At the rVV10 level, monoclinic HgTi2Cl4 (space group C2/m) (under 1 GPa) (remark: without LO-TO splitting) shows a top optical phonon of 384 cm⁻¹.